TS geometry for migration of atomic fluorine into Mo(111), F coverage 1.9 atoms/nm², between the most stable subsurface sites at depths of up to 2.15 Å and 2.15–4.3 Å / rev-vdW-DF2 / z(F) − z(top atoms of clean surface): -3.20 Å / closest fluorine–molybdenum contact distance: 1.99 Å / Bader charge of the fluorine atom: -0.82 e
F adatom on Cu(100), weakest-bound of 3 F_ads per cell (5.1 nm⁻²), lowest-energy site, the rest coadsorbed / rev-vdW-DF2 / z(F) − z(top atoms of clean surface): 1.52 Å / closest fluorine–copper contact distance: 1.96 Å / distance from F to its nearest F neighbor in the adlayer: 3.82 Å / Bader charge of the fluorine atom: -0.67 e
subsurface interstitial F under the Ru(10-11) surface, 1.5 F atoms/nm², most stable site 2.15 to 4.3 Å deep / rev-vdW-DF2 (remark: metastable, as a structure with a displaced host atom lies lower) / z(F) − z(top atoms of clean surface): -3.42 Å / closest fluorine–ruthenium contact distance: 1.96 Å / Bader charge of the fluorine atom: -0.67 e
subsurface fluorine occupying an interstitial position in W(100), F coverage of 1.2 atoms/nm², most favorable site 2.15 to 4.3 Å beneath the surface / rev-vdW-DF2 / z(F) − z(top atoms of clean surface): -3.60 Å / closest fluorine–tungsten contact distance: 2.02 Å / Bader charge of the fluorine atom: -0.83 e